compound  symmetry  measured  functional  highest zone-center phonon frequency with LO-TO splitting [cm^-1]
diamond cubic silicon  Fd3̄m  zone-centre LO phonon = 15.5 THz (degenerate LO and TO at zone centre)  DFT (PBE)  503